r2SCAN predicts that a neutral calcium-on-platinum antisite defect in PtMg2Ca (Pnma) (calculated in a cell of 32 atoms) has an average outward displacement of the defect's nearest neighbors of 0.265 Å and a largest host-atom relaxation distance of 0.450 Å.
r2SCAN+rVV10 predicts that a bismuth substitutional on nickel in CsCl-type MnNi (1 of 16 replaced) has a density of states within about 0.4 eV of the Fermi energy of 0.517 states/eV per atom, a spin polarization around the Fermi energy of -38.42 %, a total spin magnetic moment of the cell of 75.47 Bohr magnetons and a maximum site-projected spin moment of 3.898 Bohr magnetons.
r2SCAN+SOC gives a neutral vacancy on the copper sublattice (next to 2 Al, 4 Cu and 5 Pt) in Al3Cu3Pt4 (P1) (vs. pure elements, 30 atoms/cell) (remark: doubtful: it includes the strain energy of another functional's geometry) a defect formation enthalpy ΔH_f of 1.27 eV.
rVV10 predicts that a two-dimensional crystal of ordered GeS0.25Se0.75 (P21/m) (1L nanosheet) has an E_vac − E_CBM of 3.49 eV.
r2SCAN predicts that SrYPb6 (Fm-3m) has a lattice parameter a of 9.855 Å.
r2SCAN predicts that AuKRbAs(1 1 0) surface (Ama2) (film thickness 12.1 Å) has an ionization energy of 2.33 eV.
r2SCAN+D3(BJ) predicts that a two-dimensional crystal of LaGeI (P-3m1) (1L nanosheet) has a calculated band-gap energy of 0.00 eV.
HSEsol gives a film, in (110) orientation, of MnMoV2 (thickness ≈ 8 Å, Co substituted for the outermost Mn) an E_vac − E_F of 4.74 eV.
PET-OMat-S (machine-learned potential) gives NiPd2Co2(11-20) surface (R3m) (film thickness 7.8 Å) a γ_surf of 1.71 J/m2.
PBEsol predicts that Ge substituting for Al (10-fold site) in PdAl2 (Pnma) (1 in 16) has a substitutional energy of 0.72 eV.
DD-RSH-CAM predicts that a molybdenum substitutional on tantalum in tantala (Cmmm) (Mo doping level: 25%) has a calculated occupied-unoccupied gap of 2.321 eV, a total spin magnetic moment of the cell of 1 Bohr magnetons and a maximum site-projected spin moment of 0.623 Bohr magnetons.
r2SCAN gives In5AlSb6 (P31m) an electron effective mass of 0.03 m₀.
LDA gives Mn3NbHf2 (P4/mmm) a density of states within about 0.4 eV of the Fermi energy of 1.014 states/eV per atom, a spin polarization around the Fermi energy of -26.76 % and a maximum site-projected spin moment of 1.223 Bohr magnetons.
r2SCAN gives Ca4Cs4AsPSb2 (I4mm) a bulk modulus B_0 of 20 GPa.
r2SCAN+rVV10 gives AlCoF6 (R-3) (remark: doubtful: the run may have ended in a false, metastable or unconverged electronic or spin state) a density of states within about 0.4 eV of the Fermi energy of 0.346 states/eV per atom, a spin polarization around the Fermi energy of -100 % and a maximum site-projected spin moment of 3.230 Bohr magnetons.
r2SCAN+SOC predicts that Ir2ZrSi (Cmcm) has an average volume per atom of 15.5 Å³/atom.